Task: estimate the DFT-PBEsol result for off-center F_Co in cubic CoSi₂ [Fm-3m] (remark: not checked against measurements).
Answer: relative formation energy of F (most stable site = 0) under extreme Co-rich conditions, at which a native defect forms at no energy cost 0.18 eV